[DFT-r2SCAN] tetragonal AuRh3Sc4 in P4/mmm: reflectance (450 nm) = 30 %, reflectance (550 nm) = 42 %, reflectance (633 nm) = 59 %, reflectance (650 nm) = 61 %
[DFT-r2SCAN] Ca2NiGa3 in P63/mmc: reflectance (450 nm) = 55 %, reflectance (550 nm) = 53 %, reflectance (633 nm) = 57 %, reflectance (650 nm) = 57 %
[DFT-r2SCAN] Ca2Zn2Al in C2/m: reflectance (450 nm) = 59 %, reflectance (550 nm) = 63 %, reflectance (633 nm) = 66 %, reflectance (650 nm) = 67 %
[DFT-r2SCAN] CrB-type PtHf: reflectance (450 nm) = 45 %, reflectance (550 nm) = 50 %, reflectance (633 nm) = 53 %, reflectance (650 nm) = 53 %
[DFT-r2SCAN] W2N3 in Cm: reflectance (450 nm) = 42 %, reflectance (550 nm) = 42 %, reflectance (633 nm) = 41 %, reflectance (650 nm) = 41 %
[DFT-r2SCAN] MgHf4S8 in C2/m: reflectance (450 nm) = 34 %, reflectance (550 nm) = 20 %, reflectance (633 nm) = 15 %, reflectance (650 nm) = 14 %
[DFT-r2SCAN] tetragonal diiron silicide in P4/mmm: reflectance (450 nm) = 51 %, reflectance (550 nm) = 52 %, reflectance (633 nm) = 54 %, reflectance (650 nm) = 54 %
[DFT-r2SCAN] YPd8Pt4 in I4/mmm: reflectance (450 nm) = 58 %, reflectance (550 nm) = 60 %, reflectance (633 nm) = 64 %, reflectance (650 nm) = 65 %
[DFT-r2SCAN] hexagonal scandium trialuminide in P63/mmc: reflectance (450 nm) = 59 %, reflectance (550 nm) = 61 %, reflectance (633 nm) = 59 %, reflectance (650 nm) = 58 %
[DFT-r2SCAN] hexagonal Hf3InN2 in P63/mmc: reflectance (450 nm) = 51 %, reflectance (550 nm) = 62 %, reflectance (633 nm) = 62 %, reflectance (650 nm) = 62 %
[DFT-r2SCAN] orthorhombic Ru5Ta3 in Cmmm: reflectance (450 nm) = 58 %, reflectance (550 nm) = 56 %, reflectance (633 nm) = 54 %, reflectance (650 nm) = 53 %
[DFT-r2SCAN] orthorhombic InZn5Pd6 in Cmmm: reflectance (450 nm) = 44 %, reflectance (550 nm) = 54 %, reflectance (633 nm) = 63 %, reflectance (650 nm) = 65 %
[DFT-r2SCAN] rhombohedral AgPd8Sr3 in R3m: reflectance (450 nm) = 48 %, reflectance (550 nm) = 53 %, reflectance (633 nm) = 57 %, reflectance (650 nm) = 58 %
[DFT-r2SCAN] Ca2RuPdN in P4/mmm: reflectance (450 nm) = 45 %, reflectance (550 nm) = 60 %, reflectance (633 nm) = 69 %, reflectance (650 nm) = 70 %
[DFT-r2SCAN] hexagonal AuY4C2Sb in P-6m2: reflectance (450 nm) = 56 %, reflectance (550 nm) = 48 %, reflectance (633 nm) = 45 %, reflectance (650 nm) = 44 %
[DFT-r2SCAN] orthorhombic In3Pt2TiSc2 in Amm2: reflectance (450 nm) = 55 %, reflectance (550 nm) = 58 %, reflectance (633 nm) = 60 %, reflectance (650 nm) = 61 %
[DFT-r2SCAN] YNiRuGa2 in I-4m2: reflectance (450 nm) = 43 %, reflectance (550 nm) = 54 %, reflectance (633 nm) = 58 %, reflectance (650 nm) = 58 %
[DFT-r2SCAN] orthorhombic AlZn2CaSi in Imm2: reflectance (450 nm) = 61 %, reflectance (550 nm) = 49 %, reflectance (633 nm) = 46 %, reflectance (650 nm) = 46 %
[DFT-r2SCAN] cubic Rh3Np in Pm-3m: reflectance (450 nm) = 42 %, reflectance (550 nm) = 57 %, reflectance (633 nm) = 65 %, reflectance (650 nm) = 65 %
[DFT-r2SCAN] W3Ge in Pm-3n: reflectance (450 nm) = 55 %, reflectance (550 nm) = 56 %, reflectance (633 nm) = 52 %, reflectance (650 nm) = 51 %
[DFT-r2SCAN] Sr2AgGa in P21/m: reflectance (450 nm) = 40 %, reflectance (550 nm) = 50 %, reflectance (633 nm) = 60 %, reflectance (650 nm) = 61 %
[DFT-r2SCAN] orthorhombic GaLa2Si in Amm2: reflectance (450 nm) = 50 %, reflectance (550 nm) = 47 %, reflectance (633 nm) = 47 %, reflectance (650 nm) = 47 %
[DFT-r2SCAN] tetragonal Sn3AlPd4La2 in P-4m2: reflectance (450 nm) = 37 %, reflectance (550 nm) = 52 %, reflectance (633 nm) = 53 %, reflectance (650 nm) = 54 %
[DFT-r2SCAN] tetragonal ordered LaGa0.5Al3.5 in P4mm: reflectance (450 nm) = 61 %, reflectance (550 nm) = 58 %, reflectance (633 nm) = 60 %, reflectance (650 nm) = 60 %
[DFT-r2SCAN] hexagonal InGd2 in P63/mmc: reflectance (450 nm) = 44 %, reflectance (550 nm) = 43 %, reflectance (633 nm) = 51 %, reflectance (650 nm) = 51 %
[DFT-r2SCAN] orthorhombic Zn2MoHf2 in Cmmm: reflectance (450 nm) = 46 %, reflectance (550 nm) = 43 %, reflectance (633 nm) = 42 %, reflectance (650 nm) = 44 %
[DFT-r2SCAN] HfTi2C2 in R-3m: reflectance (450 nm) = 42 %, reflectance (550 nm) = 43 %, reflectance (633 nm) = 44 %, reflectance (650 nm) = 44 %
[r²SCAN+rVV10] monoclinic Cd2Ba3As4 in C2/m: reflectance (450 nm) = 40 %, reflectance (550 nm) = 40 %, reflectance (633 nm) = 37 %, reflectance (650 nm) = 36 %
[DFT-r2SCAN] orthorhombic ZnAuCa in Imm2: reflectance (450 nm) = 67 %, reflectance (550 nm) = 62 %, reflectance (633 nm) = 60 %, reflectance (650 nm) = 60 %
[r²SCAN+rVV10] Y2ScZrBi4 in P2/m: reflectance (450 nm) = 43 %, reflectance (550 nm) = 44 %, reflectance (633 nm) = 45 %, reflectance (650 nm) = 45 %
[DFT-r2SCAN] trigonal Cu2MgSrGe2 in P-3m1: reflectance (450 nm) = 41 %, reflectance (550 nm) = 33 %, reflectance (633 nm) = 30 %, reflectance (650 nm) = 35 %
[DFT-r2SCAN] NbRh2Au in P4/mmm: reflectance (450 nm) = 65 %, reflectance (550 nm) = 65 %, reflectance (633 nm) = 64 %, reflectance (650 nm) = 64 %